Calculated properties

1. Sc5Al3 [P4/mmm], (110) surface, 4.4 Å film: HSE06 calculated band gap 0.00 eV
2. tetragonal NiAl2 [I4/mmm, no. 139], (100) facet, film 6.0 angstroms in thickness: HSE06 calculated band gap 0.00 eV